First-principles data

At the HSE06 level, Ba8Bi4O17 (Cm) shows a net magnetic moment of 0.00 μB per atom. According to r2SCAN+rVV10, Ga2SbP (R3m) has a net magnetic moment of 0.00 μB per atom. At the r2SCAN level, Ta₅Pt (C2/m) shows a net magnetic moment of 0.00 μB per atom. At the r2SCAN level, Ba₂NpNbO₆ (C2/m) (remark: the magnetic order is undecided) shows a net magnetic moment of 0.40 μB per atom. According to PBEsol, AgHg₂InTe₄ (I-42m) has a net magnetic moment of 0.00 μB per atom. At the r2SCAN level, Sr₈V₆O₁₉ (Amm2) (remark: the magnetic order is undecided) shows a net magnetic moment of 0.00 μB per atom. At the r2SCAN level, LiYGe (P-62m) shows a net magnetic moment of 0.00 μB per atom. According to r2SCAN+U, Zn₄Cr₃P₈O₂₈Se (P1) (remark: the magnetic order is undecided) has a net magnetic moment of 0.09 μB per atom. At the r2SCAN level, NaBa₂InO₄ (P4/mmm) shows a net magnetic moment of 0.00 μB per atom. According to r2SCAN+rVV10, LiGaS2 (I-42d) has a net magnetic moment of 0.00 μB per atom. At the PBEsol level, Ti₂Ge (P-62m) shows a net magnetic moment of 0.00 μB per atom. According to r2SCAN+rVV10, K2PtCl6-type Rb₂TiCl₆ has a net magnetic moment of 0.00 μB per atom.